DFT results

We ran r²SCAN on tetragonal Mg2PdAu (space group P4/mmm, no. 123) and found that its EFG V_zz (Mg) is -0.04 ×10²¹ V/m², its EFG asymmetry parameter η at the Mg site is 0.00, its Mg quadrupolar coupling constant C_Q (absolute value) is 0.206 MHz, its max. NQR freq. (Mg) is 0.062 MHz, its EFG V_zz (Pd) is 1.68 ×10²¹ V/m² and its EFG asymmetry parameter η at the Pd site is 0.00.

When monoclinic Tl2Hg2PtBr8 (space group C2/m, no. 12) is calculated with r2SCAN+rVV10, the EFG V_zz (Tl) is -4.35 ×10²¹ V/m² and the EFG asymmetry parameter η at the Tl site is 0.33.

When Hf4Co3Rh (space group R-3m) is calculated with r²SCAN, the EFG V_zz (Rh) is -1.28 ×10²¹ V/m² and the EFG asymmetry parameter η at the Rh site is 0.00.

When triclinic C26H30Cl2F2N4O2Pd (space group P-1, no. 2) is calculated with r2SCAN+rVV10, the EFG V_zz (O) is -15.6 ×10²¹ V/m², the EFG asymmetry parameter η at the O site is 0.08, the O quadrupolar coupling constant C_Q (absolute value) is 9.69 MHz, the max. NQR freq. (O) is 2.90 MHz, the EFG V_zz (Cl) is 19.4 ×10²¹ V/m² and the EFG asymmetry parameter η at the Cl site is 0.28.